HfSn2S5Se (space group P3m1) was studied in optPBE-vdW, where its hole effective mass mh* harmonically averaged over directions equals 0.555 m₀. LuAgO (space group P4/nmm, no. 129) was studied in GGA-PBEsol, where its cell volume per atom equals 16.9 A^3/atom. fergusonite lutetium tantalate (space group C2/c, no. 15) (ε_biax = -0.8% in the (001) plane) was studied in optB88-vdW, where its calculated band gap equals 4.07 eV. TeSe2 (space group C2/m, no. 12) (ε_biax = -1.5% in the (100) plane) was studied in r2SCAN+D3(BJ), where its strain energy equals 4.271 meV atom⁻¹ and its mean biaxial stress (tension positive) equals -1.251 GPa.